Calculated properties

At the r2SCAN+U level, rhombohedral CoBO<sub>3</sub> (R-3c, rhombohedral) shows a density of 4.99 g/cm³ and a decomposition energy (negative if stable) of 49 meV/atom. At the r2SCAN level, Ga5SbAs4 (I-4) shows a net magnetic moment μ of 0.00 μ_B/atom. According to r2SCAN+U, tetragonal Mg<sub>4</sub>VO<sub>5</sub> (I4/m, tetragonal) has a maximum on-site magnetic moment of 2.20 μB, a volume magnetization μ<sub>0M</sub> of 0.00 T and an energetic preference for ferromagnetism over the lowest-lying alternative ordering of -41 meV per magnetic atom. At the r2SCAN level, tetragonal Be<sub>2</sub>OS (I-42d, tetragonal) shows a net magnetic moment μ of 0.00 μ_B/atom.